{"formula": "rhombohedral lanthanum aluminium oxide", "sg": "R-3c", "case": "Sn-on-Al substitution (Sn_{Al}), total magnetization (μB): 1 for q = 0, 0 for q = -1", "xc": "HISS", "remark": "one charge is never the lowest (negative U); such values missed their lab check", "vertical photoionization energy (electron release from charge -1) [eV]": 2.32, "vertical emission energy if radiative (hole capture at charge -1) [eV]": 3.84}
{"formula": "c-boron nitride", "case": "Mg interstitial (Mg_{i}), charge state q = 0", "xc": "HSE06", "remark": "from a small supercell, whose images affect the defect strongly", "distance from Mg to B (the 2nd nearest B) [Å]": 1.88, "stretching force constant between Mg and B (the 2nd nearest B) [eV/Å²]": 18.1, "distance from Mg to B (the 3rd to 4th nearest B) [Å]": 1.93, "stretching force constant between Mg and B (the 3rd to 4th nearest B) [eV/Å²]": 15.7, "distance from Mg to N (the 4th to 5th nearest N) [Å]": 1.97, "stretching force constant between Mg and N (the 4th to 5th nearest N) [eV/Å²]": 7.4}
{"formula": "ferroelectric orthorhombic hafnium(IV) oxide", "case": "pair made of a native O interstitial and the H interstitial (O_{i}–H_{i}), net charge -1, oxygen site of coordination number 3, defect symmetry C1", "xc": "HSE06 at r2SCAN's lattice", "distance H···O (to the nearest acceptor that the defect's H faces) [Å]": 1.621, "bond length O-H (at the defect) [Å]": 0.978}
{"formula": "free-standing 2H-MoTe2 monolayer with C replacing one Te atom and a neighbouring Te atom missing from the same plane", "xc": "r2SCAN+rVV10 + SOC", "remark": "such values missed their lab check", "transition level above valence band (-1/-2) [eV]": 1.35, "transition level below conduction band (-1/-2) [eV]": -0.31, "transition level relative to the vacuum level (-1/-2) [eV]": -3.60}